Calculated properties

Formula; System; Theory; Remark; Arrhenius activation energy of molecular desorption at 250 °C [eV]; log10(k_des/s⁻¹) for molecular desorption at 150 °C; log10(k_des/s⁻¹) for molecular desorption at 250 °C; log10(k_des/s⁻¹) for molecular desorption at 350 °C; log10(k_des/s⁻¹) for molecular desorption at 450 °C
amorphous SiO2 with 4.1 OH per 100 Å² of surface; (dimethylamino)dimethyl(octyl)silane adsorbed, surface cell area 2.90 nm²; transition-state theory on ωB97M-V//r²SCAN+rVV10; "not checked against measurements; crowded by its periodic images; one patch of a glass that a learned potential made; the slab has a lower form"; 1.26; 5.0; 7.9; 9.8; 11.2